Computed values

Calculations on a complex of a H interstitial and substitutional Mg (H<sub>i</sub>–Mg<sub>C</sub>) in C in Fd-3m, cubic (charge 0, spin 1/2, about Cs symmetry, nucleus: C with 4 C at 1.47 to 1.56 Å, 1.47 Å from the atom with the most spin, mean of 2 alike) with DD-PBE0 on HSE06 geometries yield an isotropic HFCC for ¹³C of -10.4 MHz, a dipolar part of the ¹³C hyperfine interaction, (A∥ − A<sub>iso</sub>)/2 of 2.09 MHz and a net unpaired spin inside the atomic Voronoi polyhedron of 0.010 electrons. Calculations on a complex of a C vacancy and vanadium on the Si site in 4H-SiC in P6<sub>3</sub>mc, hexagonal (4H polytype, charge 0, spin 1/2, on the hexagonal site of C and the hexagonal site of Si, about Cs symmetry, nucleus: C with 3 Si at 1.86 to 1.89 Å and 1 V at 2.05 Å, 2.05 Å from the atom with the most spin, mean of 2 alike) with r2SCAN on HSE06 geometries (remark: in a test radical the isotropic part was over 25% off the all-electron value) yield an isotropic HFCC for ¹³C of -17.2 MHz and a dipolar part of the ¹³C hyperfine interaction, (A∥ − A<sub>iso</sub>)/2 of -0.50 MHz.